Crystal & Case & Method & Remark & Result \\
\hline
bare Ir(111) & reaction Br* + H* → HBr (ligand's removal by adsorbed hydrogen; following HBr → Br* + H*), 1.02 nm² cell & RPBE//r2SCAN+rVV10 & not checked against measurements & net reaction energy to the desorbed, separated products 0.98 eV; E_rxn, adsorbed final state, no desorption 1.18 eV; ΔE_des of the gaseous product -0.20 eV \\
CH₃C(CH)OH* → CH₃C(C)OH* + H* on Ru(0001) & - & r2SCAN+rVV10//rev-vdW-DF2 & not checked against measurements & reaction energy with each species adsorbed separately -0.44 eV \\
the reaction Ni(tmeda)Cl2* + Al(N(CH3)2)2* → Ni(tmeda)Cl* + Al(N(CH3)2)2Cl* on Al/Ni-terminated NiAl(110) & tmeda: tetramethylethylenediamine & r2SCAN+rVV10//rev-vdW-DF2 & this method puts whole depositions too far uphill & reaction energy with each species adsorbed separately -1.35 eV \\
amorphous SiO₂ surface with a Si-CH₃ density of 4.1 nm⁻² & reaction Ru(tmm)(CO)3 → Ru(tmm)(CO)2* + CO (Ru(tmm)(CO)3 = tricarbonyl(trimethylenemethane)ruthenium), 1.45 nm² cell & rev-vdW-DF2//r2SCAN+rVV10 & not checked against measurements; may include the release of crowding strain; one patch of a glass that a learned potential made; the slab may have a lower form & reaction energy from the separated reactants to the adsorbed products 1.00 eV; reaction energy from the separated reactants to the separated products 1.21 eV; gaseous product desorption energy 0.21 eV \\
SiI₂CH₂CHCH₂(ads) → SiICH₂CHCH₂(ads) + I(ads) on NiSi(111) with mixed Ni/Si termination & - & optB88-vdW//rev-vdW-DF2 & not checked against measurements; the surface itself rearranges & reaction energy with each species adsorbed separately -0.55 eV \\
amorphous HfO₂ with 6.7 OH/nm² & reaction [C4H9S]* + Hf(OtBu)4 → OtBu* + [C4H9S]Hf(OtBu)3 (Hf(OtBu)4 = tetrakis(tert-butoxo)hafnium) at a full inhibitor layer of butanethiol (bound by BuSH + OH* → C4H9S* + H2O; 3.3 per nm²), 1.19 nm² cell & HSE06-D3(BJ)//r2SCAN+rVV10 & not checked against measurements; one patch of a glass that a learned potential made & reaction energy from the separated reactants to the adsorbed products -0.48 eV \\
surface reaction IrCl(CO)₃(a) → IrCl(CO)₂(a) + CO(a) over Si-terminated IrSi(011) (axes b < a < c) & - & rev-vdW-DF2 & this method puts whole depositions too far uphill & reaction energy with each species adsorbed separately -0.51 eV \\
CH₂NH* → CHNH* + H* on Co(0001) & - & r2SCAN+rVV10//rev-vdW-DF2 & not checked against measurements & reaction energy with each species adsorbed separately -0.37 eV \\
reaction Si(CH3)3(N(C(CH3)(NCH(CH3)2))(CH(CH3)2))* → Si(CH3)2(N(C(CH3)(NCH(CH3)2))(CH(CH3)2))* + CH3* on Cu(111) & - & optB88-vdW//rev-vdW-DF2 & not checked against measurements & reaction energy with each species adsorbed separately 0.41 eV \\
CHCHCHCHCH* fragmentation step giving CHCHCH* + C₂H₂* on a RhAl(110) slab with an Al/Rh mixed termination & - & rev-vdW-DF2 & not checked against measurements & reaction energy with each species adsorbed separately 0.03 eV \\
formation of SiN(C(CH₃)(NCH(CH₃)₂))(CH(CH₃)₂)* and I* from SiIN(C(CH₃)(NCH(CH₃)₂))(CH(CH₃)₂)* on the NiSi₂(111) surface terminated by Si atoms & - & r2SCAN+rVV10//rev-vdW-DF2 & not checked against measurements & reaction energy with each species adsorbed separately -0.34 eV \\
otherwise clean Si₀.₅Ge₀.₅(001)-(2×1) coherently strained to Si (−2.0% strain) & reaction SiCl2* → SiCl* + Cl* (decomposition of an adsorbed fragment; the group's Cl moves to a surface Si atom that is two bonds from its site) bridging the two atoms of one dimer (Si and Si), 2.36 nm² cell & rev-vdW-DF2//r2SCAN+rVV10 & not checked against measurements; one random arrangement of the alloy & reaction energy (negative = exothermic) -0.14 eV; reaction energy into the product at the optimal site identified -0.21 eV \\
clean Si(001)-2×1 with a single As atom at the nearest non-bonded equivalent surface site & reaction AsH3(g) → AsH2* + H* (dissociative adsorption) at the two atoms of one dimer (bare Si and bare Si), 2.36 nm² cell & HSE06-D3(BJ)//r2SCAN+rVV10 & not checked against measurements & reaction energy ΔE, separated reactants → product -2.65 eV \\
amorphous WO₃ slab with a surface OH density of 4.1 per nm², modeling the native oxide on tungsten & reaction O-H* + HfCl4 → O-HfCl3* + HCl at a full inhibitor layer of (dimethylamino)trimethylsilane (bound by SiMe3(NMe2) + H* → SiC3H9* + C2H7N; 2.7 per nm²), less one molecule per cell,, 1.46 nm² cell & r2SCAN+rVV10 & not checked against measurements; one patch of a glass that a learned potential made & reaction energy from the separated reactants to the separated products 0.19 eV \\
the reaction SiF3I* → SiF2I* + F* on Ni-terminated δ-Ni2Si(100) (axes b < a < c) & - & r2SCAN+rVV10//rev-vdW-DF2 & not checked against measurements; a bond is so stretched that an adsorbate may be little more than its pieces & reaction energy with each species adsorbed separately -0.77 eV \\
hydroxylated alpha-Al₂O₃ (0001) surface with 15.3 bridging OH groups per square nanometre & reaction O-H* + O-Zr(NMe2)3* → (O)2Zr(NMe2)2* + HNMe2 (later ligand exchange; following O-H* + Zr(NMe2)4 → O-Zr(NMe2)3* + HNMe2; the grafted Zr is bonded to one O and two OH of the surface), 1.37 nm² cell & r2SCAN+rVV10 & not checked against measurements & net reaction energy to the desorbed, separated products 0.76 eV; E_rxn to the isolated products, best site sampled 0.25 eV; E_rxn, adsorbed final state, no desorption -0.10 eV; ΔE_des of the gaseous product 0.86 eV \\